Crystal; System; Method; Remark; Electronic energy of the singlet state with respect to the triplet state [eV]
gaseous Mo(NtBu)Me2; name: (tert-butylimido)dimethylmolybdenum; PBE0-D3(BJ)//ωB97X-D3(BJ); the singlet is spin-contaminated, so the true gap may differ much; 0.35
gaseous PtS; name: platinum monosulfide; ωB97M-V//ωB97X-D3(BJ); the singlet is spin-contaminated, so the true gap is probably about twice this; 0.26
gaseous ReO2H; name: hydridodioxorhenium; PBE0-D3(BJ)//ωB97X-D3(BJ); "the singlet is spin-contaminated, so the true gap may differ much; a ground state's spin is unsure"; 0.17
gaseous WF2(NH2)⁺; triplet, cation of: amidodifluorotungsten; r²SCAN-D4//ωB97X-D3(BJ); "the singlet is spin-contaminated, so the true gap may differ much; a ground state's spin is unsure"; 0.03
gaseous MoF4(OH)⁻; triplet, anion of: tetrafluoro(hydroxo)molybdenum; PBE0-D3(BJ)//ωB97X-D3(BJ); the singlet is spin-contaminated, so the true gap is probably about twice this; 0.39
gaseous As(OMe); name: methoxoarsenic; PBE0-D3(BJ)//ωB97X-D3(BJ); the singlet is spin-contaminated, so the true gap is probably about twice this; 0.29
gaseous IrOF4⁻; triplet, anion of: tetrafluorooxoiridium; ωB97M-V//ωB97X-D3(BJ); the singlet is spin-contaminated, so the true gap is probably about twice this; 0.31
gaseous WCl3⁺; triplet, cation of: tungsten trichloride; B2GP-PLYP-D3(BJ)//ωB97X-D3(BJ); "the singlet is spin-contaminated, so the true gap may differ much; a ground state's spin is unsure"; 0.05
gaseous WH5⁻; triplet, anion of: tungsten pentahydride; B2GP-PLYP-D3(BJ)//ωB97X-D3(BJ); the singlet is spin-contaminated, so the true gap is probably about twice this; 0.24
gaseous RuO3F⁻; triplet, anion of: fluorotrioxoruthenium; ωB97M-V//ωB97X-D3(BJ); the singlet is spin-contaminated, so the true gap is probably about twice this; 0.24
gaseous Si(NEt2)⁻; triplet, anion of: (diethylamido)silicon; PBE0-D3(BJ)//ωB97X-D3(BJ); "the singlet is spin-contaminated, so the true gap may differ much; a ground state's spin is unsure; more diffuse functions might bind the anion more"; 0.08
gaseous RhHCl⁻; triplet, anion of: chlorohydridorhodium; ωB97M-V//ωB97X-D3(BJ); the singlet is spin-contaminated, so the true gap is probably about twice this; 0.25
gaseous TiCpMe2⁻; triplet, anion of: (cyclopentadienyl)dimethyltitanium; r²SCAN-D4//ωB97X-D3(BJ); the singlet is spin-contaminated, so the true gap is probably about twice this; 0.23
gaseous Ir(NH3)⁺; triplet, cation of: ammineiridium; r²SCAN-D4//ωB97X-D3(BJ); the singlet is spin-contaminated, so the true gap is probably about twice this; 0.23
gaseous Co(SiCl3)(CO)2; name: dicarbonyl(trichlorosilyl)cobalt; ωB97M-V//ωB97X-D3(BJ); a ground state's spin is unsure; 0.10
gaseous RhCp(PH3); name: (cyclopentadienyl)(phosphine)rhodium; ωB97M-V//ωB97X-D3(BJ); "the singlet is spin-contaminated, so the true gap may differ much; a ground state's spin is unsure"; 0.12
gaseous Mo(NtBu)Br⁺; triplet, cation of: bromo(tert-butylimido)molybdenum; PBE0-D3(BJ)//ωB97X-D3(BJ); the singlet is spin-contaminated, so the true gap is probably about twice this; 0.36
gaseous Mo(EtCp)⁺; triplet, rearranged, cation of: (ethylcyclopentadienyl)molybdenum; PBE0-D3(BJ)//ωB97X-D3(BJ); the singlet is spin-contaminated, so the true gap is probably about twice this; 0.33
gaseous PtO; name: platinum monoxide; PBE0-D3(BJ)//ωB97X-D3(BJ); the singlet is spin-contaminated, so the true gap is probably about twice this; 0.33
gaseous Ti(OMe)⁻; triplet, anion of: methoxotitanium; B2GP-PLYP-D3(BJ)//ωB97X-D3(BJ); the singlet is spin-contaminated, so the true gap is probably about twice this; 0.44
gaseous PdCl⁺; triplet, cation of: palladium monochloride; r²SCAN-D4//ωB97X-D3(BJ); the singlet is spin-contaminated, so the true gap is probably about twice this; 0.16
gaseous PtI2; name: platinum diiodide; ωB97M-V//ωB97X-D3(BJ); the singlet is spin-contaminated, so the true gap is probably about twice this; 0.22
gaseous TiH2Cl⁻; triplet, anion of: chlorodihydridotitanium; B2GP-PLYP-D3(BJ)//ωB97X-D3(BJ); the singlet is spin-contaminated, so the true gap is probably about twice this; 0.33
gaseous Ru(PF3)2; name: bis(trifluorophosphine)ruthenium; B2GP-PLYP-D3(BJ)//ωB97X-D3(BJ); a ground state's spin is unsure; -0.31
gaseous CrCl3⁺; triplet, cation of: chromium trichloride; ωB97M-V//ωB97X-D3(BJ); the singlet is spin-contaminated, so the true gap is probably about twice this; 0.44
gaseous TiCp⁺; triplet, cation of: (cyclopentadienyl)titanium; ωB97M-V//ωB97X-D3(BJ); the singlet is spin-contaminated, so the true gap is probably about twice this; 0.38
gaseous RuF(CO)⁺; triplet, cation of: carbonylfluororuthenium; ωB97M-V//ωB97X-D3(BJ); "the singlet is spin-contaminated, so the true gap is probably about twice this; a ground state's spin is unsure"; 0.36
gaseous As(OEt); name: ethoxoarsenic; PBE0-D3(BJ)//ωB97X-D3(BJ); the singlet is spin-contaminated, so the true gap is probably about twice this; 0.28
gaseous TaO⁻; triplet, anion of: tantalum monoxide; r²SCAN-D4//ωB97X-D3(BJ); the singlet is spin-contaminated, so the true gap is probably about twice this; 0.04
gaseous RhO(OH)2⁺; triplet, cation of: dihydroxooxorhodium; ωB97M-V//ωB97X-D3(BJ); "the singlet is spin-contaminated, so the true gap is probably about twice this; a ground state's spin is unsure"; 0.04
gaseous RuCl(CO)⁻; triplet, anion of: carbonylchlororuthenium; ωB97M-V//ωB97X-D3(BJ); the singlet is spin-contaminated, so the true gap is probably about twice this; 0.31
gaseous Ti(C5Me5)(OMe); name: methoxo(pentamethylcyclopentadienyl)titanium; ωB97M-V//ωB97X-D3(BJ); the singlet is spin-contaminated, so the true gap is probably about twice this; 0.29